According to r2SCAN+rVV10, free-standing rs-AlN(110) (bulk space group Fm-3m, thickness of 10 cation layers) ((2×2) surface cell of 46 Å², 5 H2O adsorbed per side) (remark: not checked against measurements) has an energy relative to the bulk wurtzite (P63mc) phase and free H2O at 0 K of -102.1 meV per cation and an energy of the crystal that it was cut from relative to the bulk wurtzite (P63mc) phase of 289.1 meV per cation.
At the LDA on r2SCAN+rVV10 geometries level, free-standing rs-ZnO(100) (bulk space group Fm-3m, thickness of 8 cation layers) ((2×2) surface cell of 36 Å², 4 H2O adsorbed per side) (remark: not checked against measurements) shows an energy relative to the bulk wurtzite (P63mc) phase and free H2O at 0 K of 56.8 meV per cation and an energy of the crystal that it was cut from relative to the bulk wurtzite (P63mc) phase of 216.6 meV per cation.